According to GAM, CrO2 (space group Fm-3m) (on the lattice of WO2) has a largest spin moment on one atom of 2.949 μB.
At the DFT-HSE06 level, Fe2Ga2Si (space group C2/m) shows a computed band gap of 0.0 eV.
At the PET-OMat-S (machine-learned potential) level, CsRbLi2Cl4 (space group Amm2) shows a formation energy of -2.0 eV per atom.
At the SOGGA11 level, Fr2YInI6 (space group Fm-3m) shows an elastic constant C11 of 0.36 GPa, an elastic constant C12 of 7.21 GPa and an elastic constant C44 of 3.74 GPa.